{"compound": "orthorhombic Li₂TeO₄", "space_group": "Pbcn", "method": "r2SCAN+rVV10", "magnetic moment [μB/atom]": 0.00}
{"compound": "tetragonal W₅Al₈", "space_group": "I4/m", "method": "DFT (r2SCAN)", "magnetic moment [μB/atom]": 0.00}
{"compound": "hexagonal Nb₂InN", "space_group": "P6₃/mmc", "method": "DFT (r2SCAN)", "magnetic moment [μB/atom]": 0.00}
{"compound": "CsTi2W8Si20N40", "space_group": "Pm", "method": "DFT (r2SCAN)", "magnetic moment [μB/atom]": 0.00}
{"compound": "tetragonal LiCr₄N₅", "space_group": "I4/m", "method": "DFT (r2SCAN)", "magnetic moment [μB/atom]": 0.00}
{"compound": "KNi10Si5", "space_group": "P4/m", "method": "DFT (r2SCAN)", "magnetic moment [μB/atom]": 0.00}
{"compound": "Y5Pd13", "space_group": "Pm", "method": "DFT (r2SCAN)", "magnetic moment [μB/atom]": 0.00}
{"compound": "triclinic ReTe₂", "space_group": "P-1", "method": "rev-vdW-DF2", "magnetic moment [μB/atom]": 0.00}